Task: estimate the optB86b-vdW result for tetragonal PbGeSi14 [P-42m] (+1.6% uniaxial deformation along [001], cell otherwise fixed) (remark: doubtful: the gap is so narrow that the bands may be crossed or inverted).
Answer: theoretical lowest direct band-gap energy E_dir 0.069 eV

Q: What does HSE06 give for FeTeSe [Pmn21] (+2% biaxial strain in the (001) plane)?
A: The theoretical lowest direct band-gap energy E_dir is 1.473 eV.

Q: What does GW (G0W0 from PBEsol) give for tetragonal InAl2P3 [I-4m2] (lattice fixed to that of InAl2As3)?
A: The theoretical lowest direct band-gap energy E_dir is 2.072 eV.

Q: What does LDA give for rhombohedral InSc2AlO6 [R3] ((0001) biaxial strain, ε∥ = +1.5%, ε⊥ = 0)?
A: The theoretical lowest direct band-gap energy E_dir is 3.455 eV.

Q: What does GW (G0W0 from PBEsol) give for rhombohedral SiGe [R-3m]?
A: The theoretical lowest direct band-gap energy E_dir is 1.571 eV.

Q: What does GGA-PBEsol give for ilmenite-type ZnTiO3 (+1.2% (11-20) biaxial strain)?
A: The theoretical lowest direct band-gap energy E_dir is 3.079 eV.
Measurements on unstrained ZnTiO3 (R-3) find a band gap of 3.1 eV.

Q: What does HSEsol give for tetragonal NaBa4Sb3O [I4/mcm]?
A: The theoretical lowest direct band-gap energy E_dir is 1.472 eV.

Task: estimate the HSE06@PBE result for spinel MgIn2O4 [Fd-3m].
Answer: theoretical lowest direct band-gap energy E_dir 3.255 eV

Task: estimate the rSCAN result for rhombohedral Li2TaNbO6 [R3] (under 2.5 GPa pressure).
Answer: theoretical lowest direct band-gap energy E_dir 4.523 eV

Task: estimate the PBE0@PBE result for GeSi3O8 [P3] (-1.5% biaxial strain in the (0001) plane).
Answer: theoretical lowest direct band-gap energy E_dir 7.608 eV

Q: What does PBE0 give for trigonal TiO2 [P3221]?
A: The theoretical lowest direct band-gap energy E_dir is 5.708 eV.
In experiments on TiO2 (anatase, I41/amd), the smallest direct gap is 3.5 eV.

Task: estimate the PBE0@PBE result for Sr3GaN3 [P63/m].
Answer: theoretical lowest direct band-gap energy E_dir 2.262 eV